Calculated properties

4H-carborundum, (S_C–Ti_Si) defect complex, 4H, q = 0, S = 1, kk configuration (quasi-cubic C and Si sites), C3v symmetry; r²SCAN on HSE06 geometries; sum of C atomic spin populations 0.32 electrons; sum of S atomic spin populations 0.12 electrons; sum of Si atomic spin populations 0.42 electrons; sum of Ti atomic spin populations 1.15 electrons